Computed values

* La2Pd4GaSb3 (P-4m2): DFT (r2SCAN) (remark: metallic, and in good metals electrons carry most of the heat) longitudinal elastic wave velocity (v_l) 4.09 km s⁻¹, shear wave velocity 1.88 km s⁻¹, v_m 2.12 km s⁻¹, Debye characteristic temperature 225 K, theoretical minimum κ_L 0.56 W/mK